Computed values

According to r2SCAN+rVV10, rhombohedral C19H9F6O3P (space group R-3c) has an enthalpy of formation of -0.64 eV per atom.
At the DFT (r2SCAN) level, Ca2Ir2GaAl (space group Ibam) shows an enthalpy of formation of -0.68 eV per atom.
According to r2SCAN+rVV10, triclinic C28H8F10S4 (space group P-1) has an enthalpy of formation of -0.31 eV per atom.
At the DFT (r2SCAN) level, orthorhombic Hf3MgZn4 (space group Pmmm) shows an enthalpy of formation of -0.19 eV per atom.